First-principles data

| Compound | Space group | Theory | Remark | ΔE_f [eV/atom] |
|---|---|---|---|---|
| RuPt5 | #123 | rev-vdW-DF2 | doubtful: it includes the strain energy of another functional's geometry | 0.0 |
| CsPbSe3 | #2 | DFT (PBEsol) | - | -0.5 |
| Mg4Au5Al | #123 | MACE-MPA-0 (machine-learned potential) | - | -0.6 |
| NbCr2Se6 | C2/m | hybrid DFT (HSE06) | doubtful: it includes the strain energy of another functional's geometry | -0.7 |
| YZr2Zn | #99 | DFT (r2SCAN) | - | -0.1 |
| Ca2LaBiO6 | R-3 | MS1 | - | -2.5 |
| CsLi3Nb4S12 | #204 | TM | doubtful: it includes the strain energy of another functional's geometry | -1.0 |
| Pt5Au4 | #139 | r2SCAN+SOC | - | 0.0 |
| Zr2CrTi2Mn | #63 | hybrid DFT (HSE06) | doubtful: it relaxed to a cell whose proportions differ from the given one's by over 8% | 0.4 |
| Y2RhSi3 | #194 | DFT (LDA) | doubtful: it includes the strain energy of another functional's geometry | -1.0 |
| Zr3Mn3Ge2Si | #189 | DFT (r2SCAN) | doubtful | -0.8 |
| Cs2CeIBr5 | #8 | MS2 | doubtful: it includes the strain energy of another functional's geometry | -1.8 |
| Pd3Au2Al | #65 | DFT (r2SCAN) | - | -0.5 |
| Ti4Ni3Ag5Al4 | #215 | r2SCAN+rVV10 | - | -0.2 |
| K2AlGaSe4 | #5 | PET-OMat-S+D3(BJ) (machine-learned potential) | - | -1.0 |
| MgCdSn2O6 | #146 | PBEsol+D3 | doubtful: it includes the strain energy of another functional's geometry | -1.9 |